DFT results

With r²SCAN, we obtain for an O atom (bonded to 1 In, 1 Ga and 1 Zn; 3.85 Å from the defect) at interstitial H (charge +1; as a hydroxyl; nearest metals Ga at 2.4 Å, Zn at 2.7 Å, Zn at 2.8 Å, Zn at 2.9 Å and Ga at 3.0 Å) in amorphous In-Ga-Zn oxide (In:Ga:Zn = 3:1:1) (remark: not checked against measurements; a learned potential made the glass; without the cell's charged background, about 0.2 eV higher per unit of positive charge; with the core hole its sign may differ) an initial-state O 1s core-level binding energy shift relative to the O average in the defect-free film of -0.22 eV and an O 1s BE shift (initial state only, same atom, defective minus pristine) of 0.08 eV.
Calculations on an O atom (bonded to 4 Zn; 3.84 Å from the defect) at interstitial H (charge -1; as a hydroxyl; nearest metals Zn at 2.4 Å, Zn at 2.5 Å, Ga at 2.8 Å, Ga at 2.9 Å and Zn at 2.9 Å) in amorphous In-Ga-Zn oxide (In:Ga:Zn = 1:3:6) with r²SCAN (remark: not checked against measurements; a learned potential made the glass; it may ionize in a larger cell; metals trap two of the electrons, and in HSE06 such forms are almost never as stable as charge +1; without the cell's charged background, about 0.2 eV higher per unit of positive charge; with the core hole its sign may differ) yield an initial-state O 1s core-level binding energy shift relative to the O average in the defect-free film of -0.05 eV and an O 1s BE shift (initial state only, same atom, defective minus pristine) of 0.13 eV.
Calculations on an O atom (bonded to 1 In and 2 Zn; 3.14 Å from the defect) at an O vacancy (charge +2; the missing O was bonded to 2 In, 1 Ga and 1 Zn; nearest metals In at 2.3 Å, In at 2.3 Å, Zn at 2.5 Å, Ga at 2.9 Å and Ga at 3.2 Å) in a-InGaZnO₄ with r²SCAN (remark: not checked against measurements; a learned potential made the glass; without the cell's charged background, about 0.2 eV higher per unit of positive charge; with the core hole its sign may differ) yield an initial-state O 1s core-level binding energy shift relative to the O average in the defect-free film of -0.63 eV and an O 1s BE shift (initial state only, same atom, defective minus pristine) of 0.13 eV.
With r²SCAN, we obtain for an O atom (bonded to 2 In, 1 Ga and 1 Zn; 3.96 Å from the defect) at interstitial H (charge -1; as H on metal; nearest metals In at 1.9 Å, In at 1.9 Å, Zn at 2.7 Å, In at 3.2 Å and In at 3.3 Å) in amorphous In-Ga-Zn-O (In:Ga:Zn = 3:2:1) (remark: not checked against measurements; a learned potential made the glass; usually not the lowest form at this charge; without the cell's charged background, about 0.2 eV higher per unit of positive charge; with the core hole its sign may differ) an initial-state O 1s core-level binding energy shift relative to the O average in the defect-free film of -0.10 eV and an O 1s BE shift (initial state only, same atom, defective minus pristine) of -0.10 eV.
Calculations on an O atom (bonded to 3 In and 1 Ga; to 2 In, 1 Ga and 1 Zn without the defect; 2.73 Å from the defect) at interstitial H (charge -1; as H on metal; nearest metals Zn at 1.7 Å, Zn at 1.8 Å, In at 2.6 Å, In at 2.9 Å and Ga at 3.0 Å) in amorphous In-Ga-Zn-O (In:Ga:Zn = 5:1:6) with r²SCAN (remark: not checked against measurements; a learned potential made the glass; usually not the lowest form at this charge; without the cell's charged background, about 0.2 eV higher per unit of positive charge; with the core hole its sign may differ) yield an initial-state O 1s core-level binding energy shift relative to the O average in the defect-free film of 0.13 eV and an O 1s BE shift (initial state only, same atom, defective minus pristine) of -0.27 eV.
With r²SCAN, we obtain for an O atom (bonded to 4 In; 2.59 Å from the defect) at an O vacancy holding two H (charge 0; as two H on metals; the missing O was bonded to 3 In and 1 Ga; nearest metals In at 2.2 Å, In at 2.2 Å, In at 2.2 Å, Ga at 2.3 Å and In at 3.1 Å) in amorphous In-Ga-Zn-O (In:Ga:Zn = 4:1:1) (remark: not checked against measurements; a learned potential made the glass; with the core hole its sign may differ) an initial-state O 1s core-level binding energy shift relative to the O average in the defect-free film of -0.11 eV and an O 1s BE shift (initial state only, same atom, defective minus pristine) of 0.17 eV.
Calculations on an O atom (bonded to 2 In and 2 Ga; 3.79 Å from the defect) at interstitial H (charge -1; as a hydroxyl; nearest metals Ga at 2.5 Å, Ga at 2.5 Å, In at 2.5 Å, In at 2.6 Å and In at 2.7 Å) in amorphous In-Ga oxide (In:Ga = 3:1) with r²SCAN (remark: not checked against measurements; a learned potential made the glass; metals trap two of the electrons, and in HSE06 such forms are almost never as stable as charge +1; without the cell's charged background, about 0.2 eV higher per unit of positive charge; with the core hole its sign may differ) yield an initial-state O 1s core-level binding energy shift relative to the O average in the defect-free film of 0.83 eV and an O 1s BE shift (initial state only, same atom, defective minus pristine) of 0.11 eV.
Calculations on an O atom (bonded to 1 In, 2 Ga and 1 Zn; 2.55 Å from the defect) at an O vacancy holding two H (charge 0; as two H on metals; the missing O was bonded to 3 In; nearest metals In at 2.1 Å, In at 2.1 Å, In at 2.1 Å, Ga at 3.2 Å and Zn at 3.7 Å) in amorphous In-Ga-Zn oxide (In:Ga:Zn = 1:2:1) with r²SCAN (remark: not checked against measurements; a learned potential made the glass; with the core hole its sign may differ) yield an initial-state O 1s core-level binding energy shift relative to the O average in the defect-free film of 0.33 eV and an O 1s BE shift (initial state only, same atom, defective minus pristine) of -0.31 eV.
Calculations on an O atom (bonded to 1 In and 3 Zn; 3.14 Å from the defect) at interstitial H (charge +1; as a hydroxyl; nearest metals Zn at 2.1 Å, Zn at 2.4 Å, In at 2.6 Å, In at 2.7 Å and Zn at 2.7 Å) in amorphous oxide of In and Zn in the atomic ratio 1:3 with r²SCAN (remark: not checked against measurements; a learned potential made the glass; includes a lasting rearrangement of the glass; without the cell's charged background, about 0.2 eV higher per unit of positive charge; with the core hole its sign may differ) yield an initial-state O 1s core-level binding energy shift relative to the O average in the defect-free film of 0.06 eV and an O 1s BE shift (initial state only, same atom, defective minus pristine) of -0.05 eV.
With r²SCAN, we obtain for an O atom (bonded to 1 In and 2 Ga; 3.88 Å from the defect) at an O vacancy (charge +2; the missing O was bonded to 1 In, 1 Ga and 1 Zn; nearest metals Zn at 1.7 Å, Ga at 2.0 Å, In at 2.3 Å, Ga at 2.6 Å and Ga at 2.8 Å) in amorphous In-Ga-Zn-O (In:Ga:Zn = 1:3:2) (remark: not checked against measurements; a learned potential made the glass; without the cell's charged background, about 0.2 eV higher per unit of positive charge; with the core hole its sign may differ) an initial-state O 1s core-level binding energy shift relative to the O average in the defect-free film of 0.71 eV and an O 1s BE shift (initial state only, same atom, defective minus pristine) of 0.36 eV.
With r²SCAN, we obtain for an O atom (bonded to 3 In and 1 Zn; 3.10 Å from the defect) at an O vacancy (charge 0; the missing O was bonded to 4 In; nearest metals In at 1.7 Å, In at 1.8 Å, In at 2.5 Å, Zn at 2.9 Å and In at 2.9 Å) in amorphous oxide of In and Zn in the atomic ratio 1:2 (remark: not checked against measurements; a learned potential made the glass; includes a lasting rearrangement of the glass; with the core hole its sign may differ) an initial-state O 1s core-level binding energy shift relative to the O average in the defect-free film of -0.17 eV and an O 1s BE shift (initial state only, same atom, defective minus pristine) of -0.02 eV.
Calculations on an O atom (bonded to 2 In and 1 Ga; 3.92 Å from the defect) at interstitial H (charge -1; as H on metal; nearest metals In at 1.8 Å, Zn at 1.8 Å, In at 3.0 Å, Zn at 3.1 Å and Zn at 3.2 Å) in amorphous In-Ga-Zn-O (In:Ga:Zn = 2:1:2) with r²SCAN (remark: not checked against measurements; a learned potential made the glass; usually not the lowest form at this charge; without the cell's charged background, about 0.2 eV higher per unit of positive charge; with the core hole its sign may differ) yield an initial-state O 1s core-level binding energy shift relative to the O average in the defect-free film of 0.09 eV and an O 1s BE shift (initial state only, same atom, defective minus pristine) of 0.15 eV.